DFT results

With r2SCAN, we obtain for Li1 N8 Nd1 P4 [Pnma] a formation energy of -1.01 eV per atom. With r²SCAN+U+rVV10, we obtain for Cl5 Fr2 V1 [P4/mmm] a formation energy of -1.92 eV per atom. With r²SCAN+rVV10, we obtain for C13H13Cl2NO [P21] a formation energy of -0.06 eV per atom. With r2SCAN, we obtain for Ga1 Ge1 N1 Sc4 [Cmcm] a formation energy of -1.14 eV per atom. Calculations on Pt2 Sc1 Si2 [C2/m] with r2SCAN yield a formation energy of -0.99 eV per atom. Calculations on Ge2 Pt1 Se2 Te2 [C2/m] with r²SCAN+rVV10 yield a formation energy of -0.29 eV per atom. With r²SCAN+rVV10, we obtain for Hg2 Na1 O4 Tc1 [I$\bar{4}$m2] a formation energy of -1.22 eV per atom. Calculations on Au1 Hf1 Pt1 Rh1 [I$\bar{4}$m2] with r2SCAN yield a formation energy of -0.81 eV per atom. With r2SCAN, we obtain for Sr3MgAl8 [R3m] a formation energy of -0.19 eV per atom. With r2SCAN, we obtain for feldspar-type SrGa$_2$Si$_2$O$_8$ a formation energy of -2.77 eV per atom. Calculations on Ni2 P2 Y1 [P4/nmm] with r2SCAN yield a formation energy of -1.06 eV per atom. Calculations on Cu1 S3 Sc1 Sn1 [Pnma] with r2SCAN yield a formation energy of -1.14 eV per atom. With r2SCAN, we obtain for TaCrB3 [Cmcm] a formation energy of -0.60 eV per atom. With r2SCAN, we obtain for As1 Br1 Ca1 O2 [P2$_1$/m] a formation energy of -2.05 eV per atom. Calculations on Cr3 La2 Si4 [P2$_1$/c] with r2SCAN yield a formation energy of -0.35 eV per atom. With r2SCAN, we obtain for Ag2 Ba1 Pt3 [P6/mmm] a formation energy of -0.47 eV per atom.